| compound | space group | case | functional | result |
|---|---|---|---|---|
| HfSeTe | P-6m2 | -1.5% (0001) biaxial strain | LDA | DOS within ~0.2 eV of EF 0.389 states/eV per atom; energy relative to the unstrained structure 4.033 meV atom⁻¹; avg. in-plane stress (+ = tension) -1.797 GPa |
| Cu4Ag2GaSn | Amm2 | +1% (010) biaxial strain | r2SCAN | DOS within ~0.2 eV of EF 0.257 states/eV per atom; energy relative to the unstrained structure 0.818 meV atom⁻¹; avg. in-plane stress (+ = tension) 0.769 GPa |
| Ta3Ti2C5 | C2/m | -0.75% axial strain in the [010] direction | r2SCAN | DOS within ~0.2 eV of EF 0.285 states/eV per atom; energy relative to the unstrained structure 1.298 meV atom⁻¹; uniaxial stress (tension positive) -4.994 GPa |
| Au2Ta2P3Cl3 | Amm2 | - | LDA | DOS within ~0.2 eV of EF 0.384 states/eV per atom |
| HfZrN2 | P4/mmm | +1% (100) biaxial strain | PBEsol | DOS within ~0.2 eV of EF 0.304 states/eV per atom; Fermi-surface average of vF 10.25 10⁵ m/s; energy relative to the unstrained structure 3.767 meV atom⁻¹; avg. in-plane stress (+ = tension) 5.255 GPa |
| RuNi | P4/mmm | -1.5% axial strain in the [100] direction | PBEsol | DOS within ~0.2 eV of EF 1.356 states/eV per atom; Fermi-surface average of vF 3.687 10⁵ m/s; energy relative to the unstrained structure 2.700 meV atom⁻¹; uniaxial stress (tension positive) -4.784 GPa |
| Pt4GeSi3 | Pm | -3.6% (100) biaxial strain | PW91+SOC | DOS within ~0.2 eV of EF 0.287 states/eV per atom |
| B2 AuZn | Pm-3m | +2% biaxial strain in the (001) plane, other dimensions held | AM05 | DOS within ~0.2 eV of EF 0.237 states/eV per atom; Fermi-surface average of vF 14.80 10⁵ m/s; energy relative to the unstrained structure 10.61 meV atom⁻¹; avg. in-plane stress (+ = tension) 5.136 GPa |
| IrRh2Sn | I4/mmm | +2.4% uniaxial strain along [001] | r2SCAN | DOS within ~0.2 eV of EF 1.136 states/eV per atom; Fermi-surface average of vF 2.350 10⁵ m/s; energy relative to the unstrained structure 6.208 meV atom⁻¹; uniaxial stress (tension positive) 5.558 GPa |
| Cu | Fm-3m | - | LDA | DOS within ~0.2 eV of EF 0.297 states/eV per atom; Fermi-surface average of vF 10.96 10⁵ m/s |
| TaTiSi4 | Amm2 | same cell size and shape as ZrTiSi4 | PBE | DOS within ~0.2 eV of EF 0.481 states/eV per atom |
| Li2AuGa | F-43m | - | r2SCAN+D3(BJ) | DOS within ~0.2 eV of EF 0.278 states/eV per atom; Fermi-surface average of vF 10.99 10⁵ m/s |